compound  space group  method  net spin moment [Bohr magnetons per atom]
LaPd3Be2  P6/mmm  DFT-r2SCAN  0.00
W3Ga2Si4  I4/mmm  r2SCAN+rVV10  0.00